Simulation summary

Compound & Symmetry & System & Functional & Remark & Result \\
\hline
In-Ga-Zn oxide (amorphous, 5:1:6 metal atomic ratio) & - & H atom (of a hydroxyl; nearest O at 0.999 and 1.54 Å; its O has Zn at 2.05 Å (which has 4 O), Zn at 2.06 Å (5 O), In at 2.18 Å (6 O)) at interstitial H (charge -1; as a hydroxyl; nearest metals Zn at 2.4 Å, Zn at 2.5 Å, Zn at 2.5 Å, Ga at 2.7 Å and In at 2.8 Å) & r2SCAN & such values missed their lab check, which had only other elements; a learned potential made the glass; it may ionize in a larger cell; metals trap two of the electrons, and in HSE06 such forms are almost never as stable as charge +1; includes a lasting rearrangement of the glass & ²H quadrupole coupling constant C_Q 0.191 MHz; η$_{Q}$ 0.06 \\
bare Cu(111) surface & - & surface Cu atom (bonded to 9 Cu, and to Si of the adsorbate; level with the adsorbate-free surface's top heavy atom; Cu-Cu 2.49 to 2.56 Å, Cu-adsorbate Si 2.33 Å) beside reacted SiH3(NiPr2) (split into C6H16NSi (on Cu) and H (on Cu)), surface coverage 1.14 nm⁻² & r2SCAN on r2SCAN+rVV10 geometries & other products may be lower & initial-state Bader charge of Cu (no core hole) -0.13 e; final-state Bader charge of Cu, including the core-hole charge 0.40 e \\
c-Si & - & Be$_{Si}$, charge -1, spin 1/2, about C3v symmetry, nucleus: Si with 4 Si at 2.36 Å, 7.6 Å from the atom with the most spin, mean of 3 alike & DD-PBE0 on HSE06 geometries & probably depends on the cell's size; the isotropic part lacks core polarization & isotropic part of the ²⁹Si hyperfine tensor -1.72 MHz; silicon-29 dipolar hyperfine coupling constant (A∥ − A$_{iso}$)/2 -1.33 MHz \\
F at the Σ9 symmetric tilt GB in fcc Rh with boundary plane (221) and tilt axis [1-10] & - & on Rh sites, solute coverage 4.62 atoms/nm² & LAK + Landauer transport & the same calculation in r2SCAN missed its lab check on pure metals' clean boundaries; the solute changed the boundary's structure; may not be converged & segregation-induced change in GB specific resistance 0.181 fΩ m²; resistance-area product 0.577 fΩ m²; 1 − T̄ (T̄ = mean electron transmission probability) 56.8 %; Landauer–Büttiker conductance per unit area 0.9841 ×10¹⁵ S/m² \\
Ir(C2H4)Cp adsorbed on Si-terminated IrSi(011) (axes b < a < c) & - & - & optB88-vdW//rev-vdW-DF2 & the same calculation in rev-vdW-DF2 missed its lab check & formation energy, ΔE$_{form}$, using solid Ir, CH$_{4}$ gas and H$_{2}$ gas as references 6.84 eV \\
trigonal Te & P3$_{1}$21, No. 152 & Sb$_{Te}$ & DD-RSH-CAM + a hydrogenic model with r2SCAN's band mass & an unsure finite-size correction; spin-orbit coupling matters here, and is left out; this method missed its lab check & charge-state transition level (0/-) referenced to the VBM 0.00 eV; charge-state transition level (0/-) under the CBM 0.44 eV \\
gaseous TiMeCl2⁻ & - & triplet, anion of: dichloro(methyl)titanium & ωB97X-D3(BJ) & - & Hirshfeld charge on Ti 0.17 e; Hirshfeld (stockholder) charge of the coordinated methyl group -0.37 e; minimum Hirshfeld charge on a single Cl atom -0.42 e; most positive chlorine Hirshfeld atomic charge -0.39 e; Hirshfeld ρ$_{s}$(Ti) 1.88; sum of Hirshfeld atomic spin populations over the methyl ligand 0.05 \\
am-InGaZnO$_{4}$ & - & In atom (bonded to 6 O; 3.82 Å from the defect) at an O vacancy (charge 0; the missing O was bonded to 1 In and 2 Ga; nearest metals Ga at 1.6 Å, Ga at 1.8 Å, In at 2.3 Å, Zn at 2.9 Å and Zn at 3.0 Å) & r2SCAN & such values missed their lab check, which had only other elements; a learned potential made the glass & ¹¹⁵In quadrupole coupling C_Q (eQV_zz/h) 169 MHz; η$_{Q}$ 0.70 \\
the gas-phase oxidative addition Ir(acac)(CO)2 + SiH4 → IrH(SiH3)(acac)(CO)2 & - & acac: acetylacetonate & PW6B95-D3(BJ)//ωB97X-D3(BJ) & the same calculation in ωB97M-V missed its lab check on activation energies & singlet TS enthalpy relative to isolated reactants (T = 298 K) 62.7 kJ/mol \\
OSG (SiCOH) with two methyl groups per three Si atoms (modeled as Si$_{27}$C$_{18}$O$_{45}$H$_{54}$) & - & one CO2 molecule, closest guest–host pair O···H at 2.41 Å, in one cell's bottleneck centred 1.94 Å from the nearest atom of the glass without the guest & transition-state theory on r2SCAN+rVV10 & not checked against measurements; the glass is a bond-switching model; what the saddle joins is unconfirmed; the top is approximate, as no saddle converged; uncertain by an order of magnitude or more; a real film may be far more permeable & log10 of that cell's dilute-gas permeability in mol/(m s Pa) at 25 °C -12.5; log10 of that cell's dilute-gas permeability in mol/(m s Pa) at 200 °C -13.2; log10 of that cell's dilute-gas permeability in mol/(m s Pa) at 400 °C -13.5 \\
gas-phase dissociative electron attachment e⁻ + InMe3(py) → InMe3⁻ + pyridine & - & py: pyridine & B2GP-PLYP-D3(BJ)//ωB97X-D3(BJ) & not checked against measurements & minimum energy thermochemically required for the reaction at 0 K 0.58 eV \\
w-AlN & - & Li$_{i}$ & r2SCAN & this charge state isn't settled & nearest-neighbour Li–N distance, charge state 0 1.83 Å \\